When monoclinic Pd5Sb in C2/m is calculated with r2SCAN, the reflectivity at 450 nm is 58 %, the reflectivity at 550 nm is 62 %, the reflectivity at 633 nm is 65 % and the reflectivity at 650 nm is 65 %.
We ran r2SCAN on Nb2Co3Ga in P63/mmc and found that its interband part of Im ε(ω) at a photon energy of 3 eV is 17 and its interband part of Im ε(ω) at a photon energy of 5 eV is 8.6.